bare CoSi2(111), ending in a Si-Co-Si trilayer, surface Si atom (bonded to 3 Co and 3 Si, and to Cl of the adsorbate; 0.1 Å below the adsorbate-free surface's top heavy atom; one of 2 alike) beside reacted NbCl5 (split into Cl3Nb (on Co and Si) and 2 × Cl (on Si)), coverage 0.91 per nm² by r2SCAN+rVV10 (remark: other products may be lower) → minimum bond distance r_min(Si–Co) 2.30 angstrom, longest Si-Co bond distance 2.32 angstrom, shortest Si-Si bond distance 2.51 angstrom, maximum Si–Si bond length 2.57 angstrom, bond length between surface Si and adsorbate Cl 2.07 angstrom